formula & case & theory & remark & log10 of the uptake rate on oxidised W over that on Si3N4 (250 °C) \\
\hline
amorphous WO3 with 4.1 OH per nm² (a model of tungsten's native oxide) versus amorphous Si3N4 with 4.3 NH2 and 4.3 NH per nm² & initial uptake of bis(acetylacetonato)dioxomolybdenum with no inhibitor, precursor at 10 Pa & transition-state theory on r2SCAN+rVV10 (no better than guessing on published processes) & this method missed its lab check on sticking probabilities; first steps on ideal surfaces, not a film's selectivity; one patch of a glass that a learned potential made; the slab has a lower form; this approach missed its lab check on selectivity; uptake on Si3N4 may be too low; uptake on oxidised W is rough & -0.7 \\